Simulation summary

formula  case  functional  remark  ²⁹Si isotropic hf coupling (A<sub>xx</sub> + A<sub>yy</sub> + A<sub>zz</sub>)/3 [MHz]  A<sub>dip</sub>(²⁹Si) (A∥ = A<sub>iso</sub> + 2A_dip) [MHz]
Si (elemental silicon)  (C<sub>Si</sub>–Sb<sub>Si</sub>) defect complex, charge 0, spin 1/2, about C3v symmetry, nucleus: Si with 4 Si at 2.35 to 2.37 Å, 5.63 Å from the atom with the most spin, mean of 3 alike  PBEsol on HSE06 geometries  the isotropic part lacks core polarization  -25.0  -0.67